Crystal  Space group  System  experiment  Theory  Calculated band-gap energy [eV]
Y3ScGeBiSe2  Pm, #6  -  -  MS-PBEl  0.00
Ni3Co4Pt  Pmm2, #25  ε_biax = +1% in the (010) plane  -  HSE06 hybrid DFT  0.00
PtRhNiAl3  P4mm  +1.2% uniaxial strain along [110]  -  HSE06 hybrid DFT  0.00
InKF3  R-3, #148  -  -  DD-PBE0  5.56
Ta3Hf3Si4  Amm2, #38  -  -  HSE06 hybrid DFT  0.00
Sc2Se3  Pnma, #62  -  Sc2Se3 (Fddd): band gap 2.13 eV  mBEEF  0.63
MoO2  Pa-3, #205  shear strain of +1.2% between the [001] and [110] directions  -  HSE06 hybrid DFT  0.00
Co2PtGa3  P4/mmm  on the lattice of Ru2PtGa3  -  WC  0.00
Chevrel-phase Mo3S4  -  uniaxial strain ε = -1.5% along [1-100]  unstrained Mo3S4 (Mo6PbS8 type, R-3): band gap 0 eV (a metal, no gap)  HSE06 hybrid DFT  0.00
C4H9N7  P21/m, #11  -  -  HSEsol  6.45
ordered HfTaTe0.25Se0.75  I4mm, #107  -  -  r2SCAN+D3(BJ)  0.00
ordered Cs2Sr0.5Ca0.5MgBi2  C2, #5  -  -  sX-LDA  0.79